Be$_{2}$Ge$_{2}$P$_{3}$Sb in C2, #5 by HSE06 hybrid DFT → calculated smallest direct band-gap energy E$_{g}$,dir 1.43 eV, calculated band gap including spin-orbit coupling 1.00 eV
orthorhombic SrSn(001) on top of tetragonal NiSi$_{3}$P$_{4}$(101) by r2SCAN+rVV10 with HSE06 band edges (remark: this method failed a lab check: a barrier's change between two metals on one substrate) → n-type Schottky barrier 0.597 eV, p-type Schottky barrier 0.315 eV
Fm-3m Au(110) on R-3m KSmS2(10-14) by r2SCAN+rVV10 with HSE06 band edges (remark: this method failed a lab check: a barrier's change between two metals on one substrate; 4f levels left out) → n-type Schottky barrier 0.990 eV, p-type Schottky barrier 2.10 eV
tetragonal NbP(001) grown on orthorhombic GeAsSe(001), coincidence cell 2 by r2SCAN+rVV10 → minimum atom–atom distance between film and substrate 2.60 Å, interface dipole potential -0.497 eV